{"compound": "BaOsF6", "space_group": "R-3", "system": "(11-20) surface, 7.5 Å film", "method": "DFT-HSE06", "remark": "doubtful: it includes the strain energy of another functional's geometry", "E_surf [J/m^2]": 0.2}
{"compound": "Ag-Sn compound AgSn5", "space_group": "Cmmm", "system": "(100) facet, t_film = 10.0 Å", "method": "DFT-PBEsol", "E_surf [J/m^2]": 0.4}
{"compound": "SbVS4", "space_group": "C2/m", "method": "rVV10", "remark": "doubtful: the cell's symmetry or starting geometry may have kept it from a lower structure", "formation energy per atom [eV atom⁻¹]": -0.6}
{"compound": "Sr-Pd-Ag compound Sr2Pd2Ag", "space_group": "P4/mbm", "method": "SevenNet-l3i5 (machine-learned potential)", "lowest optical-branch frequency at the BZ center (negative for an imaginary mode) [cm^-1]": 38.57}
{"compound": "ScAlN2", "space_group": "Pmm2", "method": "DFT-PBEsol", "calculated largest eigenvalue gap in the neighborhood of the Fermi level [eV]": 0.754, "calculated gap between the highest occupied and lowest unoccupied levels [eV]": 0.754}
{"compound": "potassium lanthanum iron oxide (KLaFe2O6)", "space_group": "P4/mmm", "method": "WC", "average DOS within approximately ±0.4 eV of the Fermi level [states/eV per atom]": 0.284, "maximum local spin moment [Bohr magnetons]": 2.868}
{"compound": "Zr3SiC", "space_group": "Cmcm", "method": "BEEF-vdW", "formation energy per atom [eV atom⁻¹]": -0.8}
{"compound": "bismuth ruthenium fluoride (BiRuF6)", "space_group": "R-3", "system": "Ti at the Ru position, 1/4 substitution", "method": "DFT (LDA)", "calculated gap between the highest occupied and lowest unoccupied levels [eV]": 0.000}
{"compound": "NaNpCO5", "space_group": "Pmn21", "system": "neutral interstitial Na, vs. pure elements, 32 atoms/cell", "method": "MACE-MPA-0 (machine-learned potential)", "energy of formation [eV]": -1.6}
{"compound": "Ba-In compound Ba3In5", "space_group": "P63/mmc", "system": "neutral vacant Ba site (14-fold site), Ba-rich case, periodic cell with 32 atoms", "method": "DFT-PBEsol", "energy of formation [eV]": 2.1}
{"compound": "AlIn3AsSb3", "space_group": "Cm", "method": "DFT-HSE06", "calculated bandgap energy [eV]": 0.6}
{"compound": "PbSn4STe4", "space_group": "I4/mmm", "method": "DFT-r2SCAN", "calculated bandgap energy [eV]": 0.0}
{"compound": "GaAlAsSb", "space_group": "P-4m2", "system": "neutral vacant Al site (next to 4 As), vs. pure elements, 32 atoms/cell", "method": "DFT-HSE06", "remark": "doubtful: it includes the strain energy of another functional's geometry", "energy of formation [eV]": 4.3}
{"compound": "CsAsH", "space_group": "C2/m", "system": "(010) surface, 8.5 Å film", "method": "DFT-HSE06", "VBM depth below vacuum [eV]": 2.8}
{"compound": "Hf2Nb2S5Te3", "space_group": "Pm", "system": "As at the Te position (site 3 of 3), 1/6 substitution", "method": "HSE06+D3(BJ)", "substitution energy [eV]": 0.6}
{"compound": "Ir-Co compound Ir3Co", "space_group": "R-3m", "method": "MACE-MPA-0 (machine-learned potential)", "atomic volume [Å3/atom]": 14}